With MACE-MPA-0 (machine-learned potential), we obtain for Zr2Co2Sn (P4/mbm) an enthalpy of formation of -0.43 eV per atom. With DFT-r2SCAN, we obtain for BaRh2O6 (P-31m) an enthalpy of formation of -1.36 eV per atom.